Simulation summary

Al₂AsGa₂Sb₃ [Fmm2, no. 42]; r²SCANh; volume per atom 27.3 Å³ per atom
BrCu₂N [P6̄m2, no. 187]; GGA-PBEsol; volume per atom 15.8 Å³ per atom